Computed values

crystal; symmetry; system; functional; remark; net μ_spin per cell [Bohr magnetons]; largest on-site spin moment [Bohr magnetons]
rhombohedral KO2Tl; R-3m; substitutional Cd impurity at the Tl site (Cd_Tl), 1 in 13; r²SCAN; -; 1; 0.131
orthorhombic As3Ga5In3P5; Pmm2; neutral P-site vacancy (V_P) (site 1 of 5), 32-atom cell; HSE06; doubtful; 0.250; 0.044